Calculated properties

With r²SCAN+U, we obtain for Cu3ZnFe4O12 (copper zinc iron oxide) in Im-3, no. 204 a logarithmic volume derivative of the magnetic moment of 0.20 and an inverse volume compressibility of 204 GPa.

With r2SCAN, we obtain for ordered NiGe0.75Si0.25 in Pm, no. 6 an average Bader charge of Ni of -0.24 e, an average Bader charge of Ge of 0.17 e and an average Bader charge of Si of 0.47 e.